DFT results

Calculations on monoclinic Zn$_{3}$Mg$_{2}$Ba$_{2}$ in C2/m with r²SCAN yield a field gradient Vzz (Ba) of 11.5 ×10²¹ V/m², a field gradient's asymmetry (Ba) of 0.71, a quadrupole coupling size (Ba) of 65.3 MHz, a highest NQR line (Ba) of 35.3 MHz, a field gradient Vzz (Mg) of 0.62 ×10²¹ V/m² and a field gradient's asymmetry (Mg) of 0.50.

With r2SCAN + spin-orbit coupling, we obtain for monoclinic HgKF$_{2}$ in Pm a valence spin splitting of 3 meV and a conduction spin splitting of 0.00 meV.